| Compound | Space group | System | Theory | Reciprocal of the direction-averaged inverse hole effective mass [m0] |
|---|---|---|---|---|
| HgIn$_4$P$_4$Se | #160 | with the lattice vectors of HgIn$_4$P$_4$S | DFT (PBEsol) | 0.119 |